Simulation summary

Task: estimate the r2SCAN meta-GGA result for a Sr atom occupying a Zn lattice site in zinc blende ZnS [No. 216] (remark: this charge state isn't settled).
Answer: distance from the Sr atom to its nearest neighbour, S (charge +1) 2.71 Å and displacement of the Sr atom from the lattice site (charge +1) 0.80 Å